Formula & Symmetry & Theory & Result \\
\hline
Fe$_3$IrPt$_3$Ni$_5$ & Pmmm, #47 & revPBE & magnetic moment per atom 1.14 μB per atom \\
Pb$_2$ZrSnO$_6$ & P4mm, #99 & LDA & hole effective mass m$_h$* harmonically averaged over directions 0.645 m₀; energy difference ΔE with respect to the Pmm2 phase -6.38 meV atom⁻¹ \\